Simulation summary

clean Au(111), surface Au atom (bonded to 12 Au; 2.4 Å below the surface's top heavy atom; one of 16 alike) | PBEsol ΔSCF on r2SCAN+rVV10 geometries (remark: the real surface's full reconstruction is left out) | core-level Au 4f7/2 binding energy (from the Fermi level, calibrated to one measured line) 83.85 eV | core-level Au 4f7/2 binding-energy shift (relative to the substrate's own line) -0.09 eV